DFT results

With ωB97M-V/SMD//B3LYP-D4 with no outer waters, we obtain for the aqueous conversion of [Fe(C2H3O2)3(H2O)3] (octahedral, sextet, ligand bound by 3 carboxyl O) to [Fe(C2H3O2)3(H2O)2] (pentagonal bipyramidal, sextet, ligand bound by 5 carboxyl O) (balanced by liquid water; ligand, in any protonation state: acetate) (remark: not checked against measurements) a standard free energy change ΔG° at 25 °C of 9.1 kJ mol⁻¹.
Calculations on the reaction NH3* → NH2* + H* on Mo(110) precovered with 1.1 PhMe per nm² (1.75 nm² cell) with rev-vdW-DF2 yield a r(N···H) of the scissile bond in the transition structure of 1.33 Å, a ν‡ (magnitude of the imaginary frequency, fixed slab) of 1289 cm-1, a net adsorbate charge at the transition state from Bader analysis of -0.34 e and a ZPE difference between transition state and initial state of -0.18 eV.
Calculations on a Ga atom (bonded to 5 O; 2.86 Å from the defect) at an O vacancy holding one H (charge +1; as H on metal; the missing O was bonded to 3 Ga; nearest metals Ga at 1.9 Å, Ga at 1.9 Å, Ga at 2.6 Å, In at 3.2 Å and Ga at 3.3 Å) in amorphous In-Ga oxide (In:Ga = 1:2) with r²SCAN (remark: not checked against measurements; a learned potential made the glass; without the cell's charged background, about 0.2 eV higher per unit of positive charge; with the core hole its sign may differ) yield an initial-state chemical shift of the Ga 1s binding energy from its mean in the defect-free film of -0.34 eV and an initial-state contribution to the Ga 1s binding energy shift, referenced to the same atom with no defect present of -0.07 eV.
With GGA-PBEsol, we obtain for In$_2$O$_3$ (monolayer, structure type α-In$_2$Se$_3$) (polar initial geometry, 4-coordinated metal lower and 6-coordinated metal upper, then relaxed) (remark: not checked against measurements; another form is lower than the polar one) an a-axis lattice constant of 3.379 Å, a vertical centre-to-centre distance between the highest and lowest atoms of 4.85 Å, a height of the central anion layer above the metals' mean position of 0.343 Å, an OOP 2D polarization (positive when pointing up) of -19.74 pC/m and a V(top vacuum) − V(bottom vacuum) of -2.229 V.